DFT results

* Ta(CH3)3Cl2* + AlCl2* → Ta(CH3)3Cl* + AlCl3* step on the (110) surface of Al3Ta with Al termination: harmonic transition-state theory on optB88-vdW//rev-vdW-DF2 (remark: the same calculation in rev-vdW-DF2 missed its lab check on barriers; the barrier may be too low, as DFT didn't follow the whole path; no saddle, as the path falls straight to the products) log10 kb (s⁻¹ per site, unit coverages) at 300 °C -7.8
* the reaction CuI* + H* → Cu* + HI* on Al-terminated θ-CuAl2(001): harmonic transition-state theory on RPBE//rev-vdW-DF2 (remark: the surface itself rearranges; a lower path, on which other bonds change too, may exist; only an estimate, as no saddle converged) log10 kb (s⁻¹ per site, unit coverages) at 300 °C 12.5
* decomposition of surface-bound SiH(CH3)2 to surface-bound Si(CH3)2 and hydrogen adatom on Ru(0001): harmonic transition-state theory on r²SCAN+rVV10//rev-vdW-DF2 (remark: the same calculation in rev-vdW-DF2 missed its lab check on barriers) log10 kb (s⁻¹ per site, unit coverages) at 300 °C 12.4
* SiH4* → SiH3* + H* on F-precovered, Si-terminated tetragonal MoSi2(112) (14.5 F/nm²), cell cross-section 1.24 nm^2: harmonic transition-state theory on optB88-vdW//rev-vdW-DF2 (remark: the same calculation in rev-vdW-DF2 missed its lab check on clean surfaces' barriers; the surface itself rearranges; the layer rearranges into a higher form than its reference, and a lower one may exist; an adsorbed state may be short-lived; the layer has a lower arrangement that the search missed; the barrier may be too high, as the path starts above the reactants' lowest state; the saddle has no imaginary mode on a rigid slab; may include a further rebuilding of the surface) log10 kb (s⁻¹ per site, unit coverages) at 300 °C 1.3
* reaction RhO(EtCp)* → Rh(EtCp)* + O* on Rh(211): harmonic transition-state theory on rev-vdW-DF2 (remark: this method missed its lab check on barriers; the barrier may be far too high, as the path may not begin at the reactant's lowest pose) log10 kb (s⁻¹ per site, unit coverages) at 300 °C 7.7
* the reaction MoOI3* → MoI3* + O* on Mo(110): harmonic transition-state theory on RPBE//rev-vdW-DF2 (remark: a bond is so stretched that an adsorbate may be little more than its pieces; further bonds break past the saddle) log10 kb (s⁻¹ per site, unit coverages) at 300 °C 7.9
* reaction Ti(Cp)* → Ti* + (Cp)* on Si-terminated C54-TiSi2(111): harmonic transition-state theory on r²SCAN+rVV10//rev-vdW-DF2 (remark: the same calculation in rev-vdW-DF2 missed its lab check on barriers; the surface itself rearranges) log10 kb (s⁻¹ per site, unit coverages) at 300 °C 10.4
* reaction Ir(MeCp)(cod)* → Ir(cod)* + (MeCp)* on Ir(111), cod: 1,5-cyclooctadiene: harmonic transition-state theory on RPBE//rev-vdW-DF2 (remark: the saddle is mainly another motion than the bond's breaking) log10 kb (s⁻¹ per site, unit coverages) at 300 °C -13.6, log₁₀ of the surface reaction probability per collision from the gas phase at 300 °C -19.0
* surface dissociation step CH(ad) → C(ad) + H(ad) on CoSi(100), Co/Si termination: harmonic transition-state theory on rev-vdW-DF2 (remark: this method missed its lab check on barriers; the surface itself rearranges) log10 kb (s⁻¹ per site, unit coverages) at 300 °C 7.0
* the reaction CHNH2* → CNH2* + H* on Si-terminated PtSi(011) (axes b < a < c): harmonic transition-state theory on RPBE//rev-vdW-DF2 (remark: the surface itself rearranges) log10 kb (s⁻¹ per site, unit coverages) at 300 °C 1.9
* surface reaction CH2OH_ads → CH2_ads + OH_ads on TaSi2(10-12), Si termination: harmonic transition-state theory on RPBE//rev-vdW-DF2 (remark: the surface itself rearranges) log10 kb (s⁻¹ per site, unit coverages) at 300 °C -3.5
* reaction Co(acac)3* + H* → Co(acac)2* + Hacac* on Al/Co-terminated CoAl(110), Hacac: acetylacetone (enol), acac: acetylacetonate: harmonic transition-state theory on optB88-vdW//rev-vdW-DF2 (remark: the same calculation in rev-vdW-DF2 missed its lab check on barriers; DFT didn't follow the whole path) log10 kb (s⁻¹ per site, unit coverages) at 300 °C -0.8
* reaction Ti(Cp)* + H* → Ti* + CpH* on N/Ti-terminated TiN(100): harmonic transition-state theory on rev-vdW-DF2 (remark: this method missed its lab check on barriers) log10 kb (s⁻¹ per site, unit coverages) at 300 °C 11.8
* the reaction Mo((CH3)3CN)N* → MoN* + (CH3)3CN* on Mo/N-terminated β-Mo2N(001): harmonic transition-state theory on optB88-vdW//rev-vdW-DF2 (remark: the same calculation in rev-vdW-DF2 missed its lab check on barriers) log10 kb (s⁻¹ per site, unit coverages) at 300 °C 8.2
* TiI4* + AlCl3* ⟶ AlCl3I* + TiI3* step at the Al-terminated γ-TiAl (110) slab: harmonic transition-state theory on RPBE//rev-vdW-DF2 (remark: may include the slab's own magnetism; DFT didn't follow the whole path) log10 kb (s⁻¹ per site, unit coverages) at 300 °C 3.7
* the reaction Al(CH3)Cl2* → Al(CH3)Cl* + Cl* on Al/Rh-terminated RhAl(110): harmonic transition-state theory on r²SCAN+rVV10//rev-vdW-DF2 (remark: the same calculation in rev-vdW-DF2 missed its lab check on barriers; no saddle was found on the path) log10 kb (s⁻¹ per site, unit coverages) at 300 °C 12.5, log₁₀ of the surface reaction probability per collision from the gas phase at 300 °C 0.0